DFT results

BiScO₄ in Cmmm, No. 65, start: r²SCAN by GW (G0W0@r²SCAN) → theoretical energy band gap 1.93 eV
KCu₄Te₂S in P4/mmm, No. 123 by DFT-PBEsol → theoretical energy band gap 0.00 eV
K₂Li₂BaBi₂ in R3̄m, No. 166 by HSE06+D3 → theoretical energy band gap 1.03 eV
GaGeSe in P-3m1 by hybrid DFT (HSE06) → theoretical energy band gap 1.08 eV
BN in Pm, No. 6, ISPIN = 1 by hybrid DFT (HSE06) → theoretical energy band gap 2.48 eV; vs experiment: BN (hexagonal, P63/mmc): band gap = 6.0 eV
CdIn₂SnO₆ in R3, No. 146 by hybrid DFT (HSE06) → theoretical energy band gap 2.67 eV
Ti3Ta4W12Ru4Os4Sn3 in Cmmm by DFT (r2SCAN) → theoretical energy band gap 0.00 eV
NiAs-type VTe by r²SCANh → theoretical energy band gap 1.42 eV
Mg₂TaN₃ in Cmc2₁, No. 36 by TASK → theoretical energy band gap 3.94 eV
NaTiOF₃ in Cmc2₁, No. 36 by r²SCANh → theoretical energy band gap 3.83 eV
LuTiTaO6 in P21/c by hybrid DFT (HSE06) → theoretical energy band gap 5.27 eV
YOsBeB in Pna21 by hybrid DFT (HSE06) → theoretical energy band gap 0.40 eV